Calculated properties

Q: What does GGA-PBEsol give for HfNb6C2N5 (Imm2)?
A: The formation enthalpy is -1.12 eV per atom.

Q: What does DFT-LDA give for BiBr2I (C2/m) (remark: doubtful: it includes the strain energy of another functional's geometry)?
A: The formation enthalpy is -0.94 eV per atom.

Task: estimate the HSE06+D3 result for C8H7NTe2 (P21).
Answer: atomic volume 13.7 A^3/atom

Task: estimate the WC result for ZrNb2Mn (P4/mmm) (+1.5% uniaxial strain along [110]).
Answer: D(E) averaged from about 0.2 eV below to about 0.2 eV above EF 0.979 states/eV per atom and mean Fermi velocity ⟨vF⟩ 3.471 10⁵ m/s